Computed values

Q: What does r2SCAN-D4//PBE0-D3(BJ) give for the gas-phase reaction PH2(tBu) + HF → PH(tBu)F + H2?
A: The enthalpy change of the reaction at 298 K is -17.3 kJ/mol.

Task: estimate the ωB97M(2)//PBE0-D3(BJ) result for the gas-phase reaction Ca(acac)2 + H2O → Ca(OH)(acac) + Hacac (acac: acetylacetonato) (remark: not checked against measurements).
Answer: enthalpy change of the reaction at 298 K 128.2 kJ/mol

Task: estimate the ωB97M(2)//PBE0-D3(BJ) result for the gas-phase reaction RuF5 → RuF4 + F (remark: not checked against measurements).
Answer: molar reaction enthalpy at 298 K 257.2 kJ/mol

Task: estimate the ωB97M-V//ωB97X-D3(BJ) result for RuCl2(CO)3 + SiH4 → Ru(SiH3)Cl(CO)3 + HCl (silylation, gas phase) (remark: not checked against measurements).
Answer: ΔH of reaction at 298 K -35.3 kJ/mol, reaction free energy ΔG at 100 °C and 1 bar -37.1 kJ/mol, reaction free energy ΔG at 200 °C and 1 bar -37.3 kJ/mol, reaction free energy ΔG at 300 °C and 1 bar -37.6 kJ/mol and reaction free energy ΔG at 400 °C and 1 bar -37.9 kJ/mol

Task: estimate the ωB97M-V//PBE0-D3(BJ) result for the gas-phase reaction MoHBr3 → MoBr2 + HBr (remark: not checked against measurements).
Answer: enthalpy change of the reaction at 298 K 185.3 kJ/mol, G(products) − G(reactants) at 298 K and 1 bar 140 kJ/mol, G(products) − G(reactants) at 500 K and 1 bar 108 kJ/mol and G(products) − G(reactants) at 700 K and 1 bar 77 kJ/mol

Task: estimate the ωB97M-V//PBE0-D3(BJ) result for the gas-phase reaction Ge2H6 + NH3 → GeH3(NH2) + GeH4 (remark: not checked against measurements).
Answer: enthalpy change of the reaction at 298 K 32.4 kJ/mol, G(products) − G(reactants) at 298 K and 1 bar 32 kJ/mol, G(products) − G(reactants) at 500 K and 1 bar 32 kJ/mol and G(products) − G(reactants) at 700 K and 1 bar 32 kJ/mol

Task: estimate the ωB97M-V//PBE0-D3(BJ) result for the gas-phase reaction Al(C2H5)2Cp → AlH(C2H5)Cp + C2H4 (remark: this method missed its lab check).
Answer: molar reaction enthalpy at 298 K 119.2 kJ/mol

Q: What does ωB97M(2)//PBE0-D3(BJ) give for the gas-phase reaction MoCp2H2 + H2 → MoCpH3 + CpH (remark: not checked against measurements; far from the other functionals; a ground state's spin is unsure)?
A: The enthalpy change of the reaction at 298 K is 367.2 kJ/mol.

Q: What does PW6B95-D3(BJ)//ωB97X-D3(BJ) give for gas-phase ligand exchange between Si(CH3)4 and AlCl3 to form SiCl(CH3)3 and Al(CH3)Cl2 (remark: not checked against measurements)?
A: The ΔH of reaction at 298 K is 23.3 kJ/mol.

Q: What does ωB97M-V//ωB97X-D3(BJ) give for the gas-phase silylation Ir(EtCp)(cod) + SiH4 → Ir(SiH3)(cod) + EtCpH (EtCpH: 1-ethylcyclopentadiene, cod: 1,5-cyclooctadiene) (remark: not checked against measurements)?
A: The ΔH of reaction at 298 K is 212.9 kJ/mol, the reaction free energy ΔG at 100 °C and 1 bar is 187.2 kJ/mol, the reaction free energy ΔG at 200 °C and 1 bar is 180.0 kJ/mol, the reaction free energy ΔG at 300 °C and 1 bar is 172.7 kJ/mol and the reaction free energy ΔG at 400 °C and 1 bar is 165.4 kJ/mol.

Q: What does PBE0-D3(BJ)//ωB97X-D3(BJ) give for the gas-phase reaction RuCp2 + SiF(OSiH3)3 → RuCpF + Si(OSiH3)3(cyclo[CHCHCHCHCH]) (second reactant: a molecular model of a fluoride; surface modeled: silica) (remark: not checked against measurements)?
A: The ΔH of reaction at 298 K is 369.4 kJ/mol.

Q: What does CCSD(T)//PBE0-D3(BJ) give for the gas-phase reaction Si(NiPr2)(OMe)3 → Si(NHiPr)(OMe)3 + propene (remark: not checked against measurements)?
A: The enthalpy change of the reaction at 298 K is 60.8 kJ/mol.

Q: What does r2SCAN+rVV10//PBE0-D3(BJ) give for the gas-phase reaction CF3CHCHC(CF3)O → CF2CCHC(CF3)O + HF (remark: not checked against measurements)?
A: The molar reaction enthalpy at 298 K is 192.9 kJ/mol.

Q: What does CCSD(T)//PBE0-D3(BJ) give for the gas-phase reaction Nb(NMe2)5 + HF → NbF(NMe2)4 + HNMe2 (remark: not checked against measurements)?
A: The enthalpy change of the reaction at 298 K is -96.7 kJ/mol.

Q: What does r2SCAN-D4//PBE0-D3(BJ) give for the gas-phase reaction Ir(MeCp)(chd) → Ir(MeCp) + chd (chd: 1,3-cyclohexadiene) (remark: not checked against measurements)?
A: The molar reaction enthalpy at 298 K is 453.3 kJ/mol.

Task: estimate the r2SCAN-D4//ωB97X-D3(BJ) result for the vapor-phase abstraction reaction of TiBr4 with hydrogen atoms producing TiBr3 and HBr (remark: the same calculation in ωB97M-V missed its lab check on transition metals' reaction enthalpies).
Answer: ΔH of reaction at 298 K -27.7 kJ/mol

Q: What does CCSD(T)//PBE0-D3(BJ) give for the gas-phase reaction Al(CH3O)Cl2 → AlCl2 + CH3O (remark: not checked against measurements)?
A: The molar reaction enthalpy at 298 K is 476.7 kJ/mol.

Task: estimate the PBE0-D3(BJ)//ωB97X-D3(BJ) result for the gas-phase ligand exchange Ti(CH3)2Cp2 + AlH3 → TiH(CH3)Cp2 + AlH2(CH3) (remark: not checked against measurements).
Answer: ΔH of reaction at 298 K -36.6 kJ/mol

Task: estimate the PBE0-D3(BJ) result for the gas-phase reaction CH3CHNH → CH3CHN + H.
Answer: molar reaction enthalpy at 298 K 363.0 kJ/mol and ΔrS at 298 K, 1 bar 120 J/(mol K)

Task: estimate the ωB97M-V//PBE0-D3(BJ) result for the gas-phase reaction NiCp(NO) → Ni(NO) + Cp (remark: not checked against measurements; spin-contaminated).
Answer: molar reaction enthalpy at 298 K 400.8 kJ/mol

Q: What does ωB97M-V//PBE0-D3(BJ) give for the gas-phase reaction Al(CH3CH(CH2)CH3)2(hfac) → Al(CH3CH(CH2)CH3)2 + hfac (hfac: hexafluoroacetylacetonate) (remark: not checked against measurements)?
A: The molar reaction enthalpy at 298 K is 593.2 kJ/mol.

Task: estimate the ωB97M-V//PBE0-D3(BJ) result for the gas-phase reaction Rh(CH2CHCHCH2)Cp → RhCp + CH2CHCHCH2 (remark: not checked against measurements; unsure, as CCSD(T) disagrees).
Answer: molar reaction enthalpy at 298 K 305.1 kJ/mol

Q: What does PBE0-D3(BJ) give for the gas-phase reaction Ta((CH3)3CN)(N(CH3)2)3 → Ta(CH3C(CH3)N)(N(CH3)2)3 + CH3 (remark: not checked against measurements)?
A: The molar reaction enthalpy at 298 K is 289.9 kJ/mol and the ΔrS at 298 K, 1 bar is 201 J/(mol K).

Task: estimate the RPBE//PBE0-D3(BJ) result for the gas-phase reaction MoCl3 → MoCl2 + Cl.
Answer: molar reaction enthalpy at 298 K 380.3 kJ/mol

Q: What does optB88-vdW//PBE0-D3(BJ) give for the gas-phase reaction AlH2(dmap) → AlH2(CH3N(CH2)CH3) + CH3CHO (dmap: 1-dimethylamino-2-propoxide) (remark: not checked against measurements)?
A: The molar reaction enthalpy at 298 K is 236.3 kJ/mol.

Q: What does CCSD(T)//PBE0-D3(BJ) give for the gas-phase reaction SiH3(iBu) → SiH4 + Me2C=CH2 (remark: not checked against measurements)?
A: The enthalpy change of the reaction at 298 K is 99.1 kJ/mol.

Task: estimate the ωB97M-V//ωB97X-D3(BJ) result for the gas-phase ligand exchange GaF3 + AlCl3 → GaClF2 + AlCl2F (remark: not checked against measurements).
Answer: ΔH of reaction at 298 K -58.5 kJ/mol, reaction free energy ΔG at 100 °C and 1 bar -65.1 kJ/mol, reaction free energy ΔG at 200 °C and 1 bar -66.8 kJ/mol, reaction free energy ΔG at 300 °C and 1 bar -68.6 kJ/mol and reaction free energy ΔG at 400 °C and 1 bar -70.4 kJ/mol

Task: estimate the r2SCAN-D4//ωB97X-D3(BJ) result for the gas-phase reaction HfI4 + SiCl(OSiH3)3 → HfClI3 + SiI(OSiH3)3 (second reactant: a molecular model of a chloride; surface modeled: silica) (remark: not checked against measurements).
Answer: ΔH of reaction at 298 K 5.9 kJ/mol

Q: What does ωB97M-V//PBE0-D3(BJ) give for the gas-phase reaction ZrCl3(OEt) → ZrHCl3 + MeCHO (remark: not checked against measurements)?
A: The enthalpy change of the reaction at 298 K is 267.0 kJ/mol, the G(products) − G(reactants) at 298 K and 1 bar is 219 kJ/mol, the G(products) − G(reactants) at 500 K and 1 bar is 183 kJ/mol and the G(products) − G(reactants) at 700 K and 1 bar is 148 kJ/mol.

Task: estimate the CCSD(T)//ωB97X-D3(BJ) result for the gas-phase reaction HfCl4 + Si(NH2)4 → Hf(NHSi(NH2)3)Cl3 + HCl (second reactant: a molecular model of an amino group; surface modeled: silicon nitride) (remark: not checked against measurements; the pair has a much lower bound form, so the molecule may stay on the site instead; the new group bends back onto the metal, which a surface may not allow).
Answer: ΔH of reaction at 298 K -12.3 kJ/mol

Task: estimate the rev-vdW-DF2//PBE0-D3(BJ) result for the gas-phase reaction Al(CH3CH(CH3)O)Cl2 → Al(CH3CHO)Cl2 + CH3 (remark: not checked against measurements).
Answer: molar reaction enthalpy at 298 K 348.2 kJ/mol

Q: What does RPBE//PBE0-D3(BJ) give for the gas-phase reaction AlH2(CH3CH(CH3)O) → AlH(CH3CH(CH3)O) + H (remark: not checked against measurements)?
A: The molar reaction enthalpy at 298 K is 321.9 kJ/mol.